Simulation summary

Calculations on cyclo[CH2CH2CH2CH2CH2CH2] adsorbed on Si-terminated C54-TiSi2(111) with rev-vdW-DF2 (remark: this method missed its lab check on binding energies) yield a harmonic free energy of adsorption at 10 Pa (200 °C) of 0.66 eV, a harmonic free energy of adsorption at 10 Pa (300 °C) of 0.88 eV and a harmonic free energy of adsorption at 10 Pa (400 °C) of 1.10 eV. With r2SCAN+rVV10//rev-vdW-DF2, we obtain for Ir(111) with adsorbed cyclo-CH2CH2CH2CH2CH2CH2CH2CH2 (remark: the same calculation in rev-vdW-DF2 missed its lab check on binding energies) a harmonic free energy of adsorption at 10 Pa (200 °C) of 0.13 eV, a harmonic free energy of adsorption at 10 Pa (300 °C) of 0.38 eV and a harmonic free energy of adsorption at 10 Pa (400 °C) of 0.64 eV. With r2SCAN+rVV10//rev-vdW-DF2, we obtain for Si2H6 adsorbed on Si-terminated hexagonal MoSi2(10-11) (remark: the same calculation in rev-vdW-DF2 missed its lab check on binding energies) a harmonic free energy of adsorption at 10 Pa (200 °C) of 0.70 eV, a harmonic free energy of adsorption at 10 Pa (300 °C) of 0.91 eV and a harmonic free energy of adsorption at 10 Pa (400 °C) of 1.11 eV. Calculations on BI3 adsorbed on the Mo(110) surface with rev-vdW-DF2 (remark: this method missed its lab check on binding energies; some starts fell apart, so it may be short-lived) yield a harmonic free energy of adsorption at 10 Pa (200 °C) of -0.24 eV, a harmonic free energy of adsorption at 10 Pa (300 °C) of 0.02 eV and a harmonic free energy of adsorption at 10 Pa (400 °C) of 0.27 eV. With r2SCAN+rVV10//rev-vdW-DF2, we obtain for Hdmap adsorbed on Ni(111) (Hdmap: 1-dimethylamino-2-propanol) (remark: the same calculation in rev-vdW-DF2 missed its lab check on binding energies) a harmonic free energy of adsorption at 10 Pa (200 °C) of 0.02 eV, a harmonic free energy of adsorption at 10 Pa (300 °C) of 0.30 eV and a harmonic free energy of adsorption at 10 Pa (400 °C) of 0.57 eV. Calculations on SiBr2 adsorbed on Si-terminated NbSi2(10-12) with r2SCAN+rVV10//rev-vdW-DF2 (remark: the same calculation in rev-vdW-DF2 missed its lab check on binding energies) yield a harmonic free energy of adsorption at 10 Pa (200 °C) of -1.05 eV, a harmonic free energy of adsorption at 10 Pa (300 °C) of -0.79 eV and a harmonic free energy of adsorption at 10 Pa (400 °C) of -0.53 eV. With rev-vdW-DF2, we obtain for CH3CH2CH2CH3 adsorbed on the Pt(111) surface (remark: this method missed its lab check on binding energies) a harmonic free energy of adsorption at 10 Pa (200 °C) of 0.55 eV, a harmonic free energy of adsorption at 10 Pa (300 °C) of 0.78 eV and a harmonic free energy of adsorption at 10 Pa (400 °C) of 1.01 eV. With RPBE//rev-vdW-DF2, we obtain for AlH2(CH3)/Al3Ta(110) (Al-terminated) (remark: the same calculation in rev-vdW-DF2 missed its lab check on binding energies) a harmonic free energy of adsorption at 10 Pa (200 °C) of -0.34 eV, a harmonic free energy of adsorption at 10 Pa (300 °C) of -0.07 eV and a harmonic free energy of adsorption at 10 Pa (400 °C) of 0.19 eV. With r2SCAN+rVV10//rev-vdW-DF2, we obtain for C2H2 adsorbed on Al/Sc-terminated Al3Sc(111) (remark: the same calculation in rev-vdW-DF2 missed its lab check on binding energies) a harmonic free energy of adsorption at 10 Pa (200 °C) of -1.29 eV, a harmonic free energy of adsorption at 10 Pa (300 °C) of -1.03 eV and a harmonic free energy of adsorption at 10 Pa (400 °C) of -0.78 eV. Calculations on AlCp adsorbed on Al-terminated γ-TiAl(110) with RPBE//rev-vdW-DF2 (remark: the same calculation in rev-vdW-DF2 missed its lab check on binding energies) yield a harmonic free energy of adsorption at 10 Pa (200 °C) of -0.17 eV, a harmonic free energy of adsorption at 10 Pa (300 °C) of 0.07 eV and a harmonic free energy of adsorption at 10 Pa (400 °C) of 0.31 eV. Calculations on SiCl2 adsorbed on Ru(0001) with r2SCAN+rVV10//rev-vdW-DF2 (remark: the same calculation in rev-vdW-DF2 missed its lab check on binding energies) yield a harmonic free energy of adsorption at 10 Pa (200 °C) of -2.60 eV, a harmonic free energy of adsorption at 10 Pa (300 °C) of -2.34 eV and a harmonic free energy of adsorption at 10 Pa (400 °C) of -2.09 eV. With optB88-vdW//rev-vdW-DF2, we obtain for CH3C(CH3)O adsorbed on the Co(0001) surface (remark: the same calculation in rev-vdW-DF2 missed its lab check on binding energies) a harmonic free energy of adsorption at 10 Pa (200 °C) of 0.45 eV, a harmonic free energy of adsorption at 10 Pa (300 °C) of 0.74 eV and a harmonic free energy of adsorption at 10 Pa (400 °C) of 1.02 eV. With optB88-vdW//rev-vdW-DF2, we obtain for CH2NH/RhSi(011) (MnP-type, Si-terminated, axes b < a < c) (remark: the same calculation in rev-vdW-DF2 missed its lab check on binding energies) a harmonic free energy of adsorption at 10 Pa (200 °C) of -0.11 eV, a harmonic free energy of adsorption at 10 Pa (300 °C) of 0.17 eV and a harmonic free energy of adsorption at 10 Pa (400 °C) of 0.44 eV. With RPBE//rev-vdW-DF2, we obtain for SiCl2/CoSi2(111) (Si-terminated) (remark: the same calculation in rev-vdW-DF2 missed its lab check on binding energies) a harmonic free energy of adsorption at 10 Pa (200 °C) of -0.28 eV, a harmonic free energy of adsorption at 10 Pa (300 °C) of -0.03 eV and a harmonic free energy of adsorption at 10 Pa (400 °C) of 0.23 eV. With r2SCAN+rVV10//rev-vdW-DF2, we obtain for HF/t-WSi2(112) (Si-terminated) (remark: the same calculation in rev-vdW-DF2 missed its lab check on binding energies) a harmonic free energy of adsorption at 10 Pa (200 °C) of 0.63 eV, a harmonic free energy of adsorption at 10 Pa (300 °C) of 0.82 eV and a harmonic free energy of adsorption at 10 Pa (400 °C) of 1.00 eV. Calculations on CH3NHCHCH2 adsorbed on Co/Si-terminated CoSi(100) with optB88-vdW//rev-vdW-DF2 (remark: the same calculation in rev-vdW-DF2 missed its lab check on binding energies) yield a harmonic free energy of adsorption at 10 Pa (200 °C) of -0.32 eV, a harmonic free energy of adsorption at 10 Pa (300 °C) of -0.03 eV and a harmonic free energy of adsorption at 10 Pa (400 °C) of 0.25 eV. Calculations on Al/Co-terminated CoAl(110) with adsorbed C2H2 with rev-vdW-DF2 (remark: this method missed its lab check on binding energies) yield a harmonic free energy of adsorption at 10 Pa (200 °C) of -1.80 eV, a harmonic free energy of adsorption at 10 Pa (300 °C) of -1.54 eV and a harmonic free energy of adsorption at 10 Pa (400 °C) of -1.28 eV. Calculations on CH3CHCHN(CH3)CH3 adsorbed on Ni/Si-terminated NiSi(111) with optB88-vdW//rev-vdW-DF2 (remark: the same calculation in rev-vdW-DF2 missed its lab check on binding energies) yield a harmonic free energy of adsorption at 10 Pa (200 °C) of -0.47 eV, a harmonic free energy of adsorption at 10 Pa (300 °C) of -0.14 eV and a harmonic free energy of adsorption at 10 Pa (400 °C) of 0.17 eV. With optB88-vdW//rev-vdW-DF2, we obtain for CH3Cl adsorbed on Si-terminated ZrSi2(021) (axes c < a < b) (remark: the same calculation in rev-vdW-DF2 missed its lab check on binding energies) a harmonic free energy of adsorption at 10 Pa (200 °C) of 0.62 eV, a harmonic free energy of adsorption at 10 Pa (300 °C) of 0.84 eV and a harmonic free energy of adsorption at 10 Pa (400 °C) of 1.06 eV. With optB88-vdW//rev-vdW-DF2, we obtain for NH3/TaSi2(10-12) (Si-terminated) (remark: the same calculation in rev-vdW-DF2 missed its lab check on binding energies) a harmonic free energy of adsorption at 10 Pa (200 °C) of 0.33 eV, a harmonic free energy of adsorption at 10 Pa (300 °C) of 0.56 eV and a harmonic free energy of adsorption at 10 Pa (400 °C) of 0.79 eV. Calculations on Al(Me-amd)(CH3)2 adsorbed on Al-terminated θ-CuAl2(001) (Me-amd: N,N'-dimethylacetamidinate) with optB88-vdW//rev-vdW-DF2 (remark: the same calculation in rev-vdW-DF2 missed its lab check on binding energies; some starts fell apart, so it may be short-lived) yield a harmonic free energy of adsorption at 10 Pa (200 °C) of -0.20 eV, a harmonic free energy of adsorption at 10 Pa (300 °C) of 0.16 eV and a harmonic free energy of adsorption at 10 Pa (400 °C) of 0.51 eV. With r2SCAN+rVV10//rev-vdW-DF2, we obtain for RuCp2 adsorbed on Ru/Si-terminated CsCl-type RuSi(110) (remark: the same calculation in rev-vdW-DF2 missed its lab check on binding energies) a harmonic free energy of adsorption at 10 Pa (200 °C) of 0.48 eV, a harmonic free energy of adsorption at 10 Pa (300 °C) of 0.73 eV and a harmonic free energy of adsorption at 10 Pa (400 °C) of 0.96 eV. Calculations on Hf/N-terminated HfN(100) with adsorbed CH3CH(CH3)CH3 with optB88-vdW//rev-vdW-DF2 (remark: the same calculation in rev-vdW-DF2 missed its lab check on binding energies; the program warned about an electronic state) yield a harmonic free energy of adsorption at 10 Pa (200 °C) of 0.61 eV, a harmonic free energy of adsorption at 10 Pa (300 °C) of 0.84 eV and a harmonic free energy of adsorption at 10 Pa (400 °C) of 1.06 eV. Calculations on C6H6 adsorbed on the Rh(111) surface with rev-vdW-DF2 (remark: this method missed its lab check on binding energies; some starts fell apart, so it may be short-lived) yield a harmonic free energy of adsorption at 10 Pa (200 °C) of -1.11 eV, a harmonic free energy of adsorption at 10 Pa (300 °C) of -0.84 eV and a harmonic free energy of adsorption at 10 Pa (400 °C) of -0.57 eV. With r2SCAN+rVV10//rev-vdW-DF2, we obtain for Al/Ir-terminated IrAl(110) with adsorbed IrF6 (remark: the same calculation in rev-vdW-DF2 missed its lab check on binding energies; the surface itself rearranges; some starts fell apart, so it may be short-lived) a harmonic free energy of adsorption at 10 Pa (200 °C) of -3.25 eV, a harmonic free energy of adsorption at 10 Pa (300 °C) of -2.99 eV and a harmonic free energy of adsorption at 10 Pa (400 °C) of -2.73 eV. Calculations on adsorbed atomic Br on Si-terminated Mo3Si(110) with r2SCAN+rVV10//rev-vdW-DF2 (remark: the same calculation in rev-vdW-DF2 missed its lab check on binding energies) yield a harmonic free energy of adsorption at 10 Pa (200 °C) of -1.99 eV, a harmonic free energy of adsorption at 10 Pa (300 °C) of -1.79 eV and a harmonic free energy of adsorption at 10 Pa (400 °C) of -1.59 eV. Calculations on SiH3F adsorbed on Si/Ti-terminated Ti5Si3(0001) with rev-vdW-DF2 (remark: this method missed its lab check on binding energies; the program warned about an electronic state) yield a harmonic free energy of adsorption at 10 Pa (200 °C) of -1.28 eV, a harmonic free energy of adsorption at 10 Pa (300 °C) of -1.02 eV and a harmonic free energy of adsorption at 10 Pa (400 °C) of -0.77 eV. With optB88-vdW//rev-vdW-DF2, we obtain for Al(N(CH3)2)2(acac) on Al/Rh-terminated RhAl(110) (acac: acetylacetonate) (remark: the same calculation in rev-vdW-DF2 missed its lab check on binding energies) a harmonic free energy of adsorption at 10 Pa (200 °C) of -0.53 eV, a harmonic free energy of adsorption at 10 Pa (300 °C) of -0.15 eV and a harmonic free energy of adsorption at 10 Pa (400 °C) of 0.22 eV. With rev-vdW-DF2, we obtain for CH3NCH2(ads) on β-Mo2N(001) (Mo/N-term.) (remark: this method missed its lab check on binding energies) a harmonic free energy of adsorption at 10 Pa (200 °C) of -1.17 eV, a harmonic free energy of adsorption at 10 Pa (300 °C) of -0.89 eV and a harmonic free energy of adsorption at 10 Pa (400 °C) of -0.62 eV. Calculations on CH3CCH/Mo5Si3(110) (Si-terminated) with optB88-vdW//rev-vdW-DF2 (remark: the same calculation in rev-vdW-DF2 missed its lab check on binding energies) yield a harmonic free energy of adsorption at 10 Pa (200 °C) of -1.23 eV, a harmonic free energy of adsorption at 10 Pa (300 °C) of -0.95 eV and a harmonic free energy of adsorption at 10 Pa (400 °C) of -0.68 eV.